Formula & Symmetry & Method & Alloy formation enthalpy from the Aea2 parent compounds SrO$_3$ and CaO$_3$ [meV atom⁻¹] \\
\hline
SrCaO$_6$ & C2 & HSE06 & 0.373 \\